Task: estimate the RPBE result for diffusion of Ta along the boundary of a Σ7 (321)[1̄11] symmetric tilt bicrystal of fcc Rh (remark: the same calculation in r2SCAN missed its lab check).
Answer: E_m of the Ta–vacancy complex on Rh sites, ∥ [1̄11] 0.88 eV and E_m of the Ta–vacancy complex on Rh sites, ∥ [14̄5] 0.99 eV